Zr$_8$NbBi$_2$ (C2/m, no. 12); r²SCAN; Zr-4d N(E$_F$) per eV per Zr atom: 0.87; Nb-4d N(E$_F$) per eV per Nb atom: 0.70; Bi-6s N(E$_F$) per eV per Bi atom: 0.029; Bi-6p N(E$_F$) per eV per Bi atom: 0.18
VCrFe$_6$ (Pm-3, no. 200); r²SCAN; C$_{abs}$/V of a small sphere in water (400–700 nm): 10 μm²/μm³; C$_{abs}$/V of a small sphere in water (700–1350 nm): 3.5 μm²/μm³
K$_6$H$_4$S (Cmcm, no. 63); r²SCAN+rVV10; density-of-states mass of conduction electrons: 1.6 m0; effective DOS N$_c$ (T = 300 K): 5.1e+19 cm^-3; gap to the next-higher conduction band: 0.00 eV; effective mass (holes): 2.2 m0; hole DOS mass m$_{dh}$: 7.1 m0; valence-band effective DOS at room temperature: 4.8e+20 cm^-3
BaAg6Sn4 (P-6m2); r²SCAN; reflectance at a wavelength of 450 nm: 55 %; reflectance at a wavelength of 550 nm: 60 %; reflectance at a wavelength of 633 nm: 67 %; reflectance at a wavelength of 650 nm: 69 %